Li5 N4 Nb1 Zn1 (space group Pmmn, orthorhombic) was studied in r²SCAN, where its formation energy from the elements equals -0.8 eV atom⁻¹.
trirutile Bi2MgO6 was studied in r²SCAN, where its calculated direct band gap equals 0.10 eV. When it is measured, the band gap is 1.61 eV (trirutile).
B3 H1 Ir4 (space group I4/mcm, tetragonal) was studied in GGA-PBEsol, where its atomic volume equals 10 Å^3/atom.
Within r²SCAN, B in an interstitial position in Ag3 Ca5 Pd24 (space group Cmm2, orthorhombic) (remark: sensitive to the k-mesh) is found to have an interstitial boron binding energy of 2.02 eV.
Within r²SCAN, Ta6AuC4Sb (space group Pmmn) is found to have a D_calc of 14.66 g/cm³, a cohesive energy Ec of 7.56 eV atom⁻¹ and a D(EF) of 0.155 per eV per atom.
Ag1 Al15 O24 (space group R3, rhombohedral) was studied in r²SCAN (remark: the magnetic order is undecided), where its net magnetization equals 0.1 μ_B/atom.
Within r²SCAN+rVV10, KNaSrTeI2 (space group Ibam) is found to have a net magnetization of 0.0 μ_B/atom.
Within r²SCAN, C4 Cr1 Ta3 (space group Pm-3m, cubic) is found to have an atomic volume of 11 Å^3/atom.
Within GGA-PBEsol, N5 Ti2 W3 (space group Ama2, orthorhombic) is found to have a net magnetization of 0.0 μ_B/atom.
C2 Ir1 La1 (space group P4_1, tetragonal) was studied in r²SCAN, where its atomic volume equals 15 Å^3/atom.
Ca1 N6 Nd3 Ta2 (space group C2/m, monoclinic) was studied in r²SCAN (remark: 4f moments left out), where its net magnetization equals 0.0 μ_B/atom.
Within r²SCAN0, Mg8 O32 S7 U1 (space group Cmm2, orthorhombic) is found to have an atomic volume of 11 Å^3/atom.
Within r²SCAN+rVV10, the (001) surface of NbS3-I (space group P-1, triclinic) is found to have an ionization energy of 5.1 eV.
Within r²SCAN, Ni2 Si1 V5 (space group Pmm2, orthorhombic) is found to have a mean E_vac for a set of vacancies of 2.17 eV.
Mn3 Si1 Sn2 Zr3 (space group P-62m, hexagonal) was studied in r²SCAN, where its calculated band gap equals 0.0 eV.
Within r²SCAN+rVV10, harmonic, Pd1 Sn1 Te3 (space group R-3m, rhombohedral) is found to have a lowest zone-center optical phonon frequency from r2SCAN (imaginary modes shown as negative) of 23 cm^-1, a r2SCAN maximum zone-center phonon frequency without the nonanalytic correction of 179 cm^-1, a lowest wavenumber of the cell-doubling phonons calculated with r2SCAN (negative if imaginary) of 10 cm^-1, a largest imaginary phonon frequency (r2SCAN, given as negative, 0 if none) of 0 cm^-1, a phonon cutoff frequency from r2SCAN of 179 cm^-1 and an avg. phonon freq. (DFT, r2SCAN) of 107 cm^-1.
Li3B8N8 (space group C2/m) was studied in r²SCAN+rVV10, where its atomic volume equals 9 Å^3/atom.
Within r²SCANh, In15 K15 Mg1 O32 Sn1 (space group Cm, monoclinic) is found to have a formation energy from the elements of -1.8 eV atom⁻¹.
Within r²SCANh, MnGa3Nb11WO36 (space group P1) is found to have a calculated band gap of 2.5 eV.
Within HSE, O7 Pb1 Ti3 (space group C2/c, monoclinic) is found to have a calculated band gap of 3.8 eV.
Within r²SCAN+rVV10, Cs2 S3 Ta2 Te3 (space group C2, monoclinic) is found to have a calculated direct band gap of 0.53 eV.
Within r²SCAN+U, Ni3 O5 Si1 (space group C2/m, monoclinic) is found to have a D_calc of 5.47 g/cm³ and a formation energy ΔEcp relative to the most competing phases of 50 meV per atom.
Within HSE, Si2BC2P (space group Cmc21) is found to have a calculated direct band gap of 2.43 eV.
Cd2Al6Te11 (space group C2) was studied in r²SCAN+rVV10, where its formation energy from the elements equals -0.5 eV atom⁻¹.
Mg1 O9 Sr3 Ta2 (space group P2_1/c, monoclinic) was studied in r²SCAN, where its D_calc equals 6.87 g/cm³, its formation energy ΔEcp relative to the most competing phases equals -55 meV per atom and its cohesive energy Ec equals 6.56 eV atom⁻¹.
Ge1 Sn1 Th1 (space group Cmcm, orthorhombic) was studied in RPBE (remark: −0.14 eV on another face), where its hydrogen adsorption energy calculated with the RPBE functional equals 0.21 eV.
Within HSE, Ac2 Ge1 Mg1 O6 (space group Cmc2_1, orthorhombic) is found to have a calculated direct band gap of 4.88 eV, a calculated Eg^SOC of 4.70 eV, a D_calc of 7.01 g/cm³ and a formation energy ΔEcp relative to the most competing phases of 114 meV per atom.
Al2 Cu1 Rh1 (space group Fm-3m, cubic) was studied in r²SCAN+rVV10, where its G equals 63 GPa and its Young's modulus E equals 169 GPa.
Within the study of a defect in DD-RSH-CAM (with r²SCAN's lattice and size correction), H in an interstitial position in Al1 Cd1 Li1 Mg1 O4 (space group Pc, monoclinic) is found to have a Hi donor transition level below the CBM, calculated with DD-RSH-CAM of 0.60 eV, a DD-RSH-CAM acceptor ionisation energy of the defect, measured from the valence band edge of 5.40 eV, a depth of the deepest CTL from the closest band edge (DD-RSH-CAM functional) of 0.60 eV and an E_f(H_i⁺) at the VBM (DD-RSH-CAM, relative to H2 gas) of -3.27 eV.
Cu2 Mo4 O16 Sr3 (space group P-1, triclinic) was studied in HSE, where its formation energy from the elements equals -2.2 eV atom⁻¹.
Ba1 Nb3 O9 Rb1 Ta2 (space group P4mm, tetragonal) was studied in r²SCAN, where its net magnetization equals 0.0 μ_B/atom.
ZnCl2 (space group P42/nmc) was studied in HSE, where its calculated band gap equals 5.4 eV.